Computed values

Calculations on AlInSe5 (Cc, no. 9) with rev-vdW-DF2 yield an electron effective mass of 0.27 electron masses.

Calculations on CsSnFBr2 (P21/m) with DFT-HSE06 yield a calculated band gap of 3.6 eV.

Calculations on substitutional silver on the zinc site in BaCaZn (P4/nmm, no. 129) (1 in 8) with DFT-r2SCAN yield a lattice constant a of 3.909 Å, a lattice constant c of 14.23 Å, a mean distance from the doped site to its 12 nearest neighbours of 3.533 Å and a change in volume per atom of 0.140 %.

Calculations on the barium triselenide (001) surface (Cmcm, no. 63) (14.6 Å film) with DFT (LDA) yield an ionization energy of 4.6 eV.

With DFT-r2SCAN, we obtain for KCdFCl2 (P21/m, no. 11) a volume of 25 Å³ per atom.

Calculations on substitutional indium on the cadmium site (site 2 of 2) in CdZn2S3 (Cm, no. 8) (1 in 6) with DFT-r2SCAN (remark: doubtful: the moment doesn't fit the electron count, so bands are partly filled on this k-mesh) yield a net spin moment of the cell of 0.750 μB and a largest spin moment on one atom of 0.179 μB.

Calculations on TiRuIr2O8 (Imm2) with DFT-PBEsol yield a formation energy of -1.5 eV per atom.

With DFT-r2SCAN, we obtain for a neutral Hf vacancy (site 2 of 2) in Hf3ZrRu4 (Pmmm) (32-atom cell) a density of states within about 0.4 eV of the Fermi level of 0.283 states/eV per atom.

With DFT-HSE06, we obtain for Fe4Pt3Pd (P-1, no. 2) a density of states within about 0.4 eV of the Fermi level of 0.314 states/eV per atom, a spin polarisation near the Fermi level of -40.26 % and a largest spin moment on one atom of 3.596 μB.

With DFT-PBEsol, we obtain for the (010) surface of NpPt (Cmcm) (15.4 Å film) a mean distance to the nearest neighbour of 2.820 Å, a distance between the film's outermost nuclei of 12.97 Å and a shortest distance between two atoms of 2.783 Å.

With r²SCAN+rVV10, we obtain for the neutral krypton interstitial in Cs3YF6 (P-1, no. 2) (30-atom cell) a calculated widest gap near the Fermi level of 6.920 eV and a calculated gap between filled and empty levels of 6.920 eV.

With SevenNet-0 (machine-learned potential), we obtain for Cs2PdTeO6 (P-3m1, no. 164) a lowest optical phonon at the zone centre (negative if imaginary) of 12.10 cm⁻¹.

With TM, we obtain for the Zr3Ta2C5 (100) surface (C2/m, no. 12) (18.7 Å film) a density of states within about 0.2 eV of the Fermi level of 0.382 states/eV per atom.

Calculations on a neutral scandium vacancy in Sc2Au2Zn3 (C2/m, no. 12) (28-atom cell) with DFT-PBEsol yield a density of states within about 0.4 eV of the Fermi level of 0.549 states/eV per atom.

With vdW-DF, we obtain for neutral phosphorus on the gallium site (site 2 of 4) in Ga4NP3 (P3m1, no. 156) (32-atom cell, from the pure elements) (remark: doubtful: it includes the strain energy of another functional's geometry) a formation energy of 1.9 eV.

With PBEsol+D3(BJ), we obtain for a neutral arsenic self-interstitial in In2AlPAs2 (P1, no. 1) (24-atom cell) (remark: doubtful) a net spin moment of the cell of 0.103 μB and a largest spin moment on one atom of 0.029 μB.

Calculations on SrIn2Bi (Pmmn, no. 59) with r²SCAN+SOC yield a calculated band gap of 0.0 eV.

With DFT-HSE06, we obtain for substitutional indium on the zinc site (site 4 of 5) in ordered Mg0.375Zn0.625S0.625Se0.375 (Pm, no. 6) (1 in 10) a substitution energy of 2.0 eV.

Calculations on KCuS (P63/mmc) with DFT (LDA) yield a calculated widest gap near the Fermi level of 0.393 eV and a calculated gap between filled and empty levels of 0.393 eV.

With WC, we obtain for the tristrontium diarsenide (0001) surface (P-3m1, no. 164) (20.2 Å film) an ionization energy of 2.3 eV.

With TM, we obtain for the (110) surface of CaPtH4 (Immm) (12.0 Å film) an electron affinity of 3.7 eV.

Calculations on the Ba5Mg (110) surface (P4/mmm, no. 123) (12.3 Å film) with AM05 yield a density of states within about 0.2 eV of the Fermi level of 1.142 states/eV per atom.

With DFT-HSE06, we obtain for a neutral nitrogen vacancy (next to 2 Al, 1 In and 3 Sc) in Sc4InAlN6 (Pm, no. 6) (24-atom cell, from the pure elements) (remark: doubtful: it includes the strain energy of another functional's geometry) a formation energy of 3.3 eV.

With PET-OMAD-S (machine-learned potential), we obtain for ZnSnAsSb (Cc, no. 9) a volume of 28 Å³ per atom.

Calculations on substitutional silicon on the antimony site (site 1 of 2) in diantimony trisulfide (P21/c, no. 14) (1 in 16) with r²SCAN+D3(BJ) yield a lattice constant a of 4.253 Å, a lattice constant b of 9.802 Å, a lattice constant c of 13.13 Å, a mean distance from the doped site to its 3 nearest neighbours of 2.149 Å and a change in volume per atom of -0.670 %.

With DFT (LDA), we obtain for the Ag8Sb (100) surface (I4/mmm, no. 139) (8.7 Å film) (remark: doubtful: it includes the strain energy of another functional's geometry) a surface energy of 1.3 J/m².

With DFT-PBEsol, we obtain for the AgBr3 (11-20) surface (R-3m, no. 166) (4.2 Å film) a calculated band gap of 1.0 eV.

Calculations on TiSnO4 (I41md, no. 109) with DFT-r2SCAN yield a volume of 11 Å³ per atom.

With MACE-MPA-0 (machine-learned potential), we obtain for CsRbO2Cl (Cm, no. 8) a volume of 31 Å³ per atom.

Calculations on Ba2PoMnO6 (Fm-3m, no. 225) with DFT-r2SCAN (remark: not the ground state) yield a lattice constant a of 8.268 Å, a density of 7.458 g/cm³, a mean distance to the nearest neighbour of 2.159 Å and a shortest distance between two atoms of 1.933 Å.

Calculations on a neutral oxygen vacancy (4-fold site) in KVS2O8 (R-3, no. 148) (36-atom cell) with DFT-HSE06 yield a calculated gap between filled and empty levels of 3.278 eV, a net spin moment of the cell of 6 μB and a largest spin moment on one atom of 1.870 μB.

Calculations on K2B4BiPO12 (P-1) with HLE17 (remark: doubtful) yield an electron effective mass of 2.38 electron masses.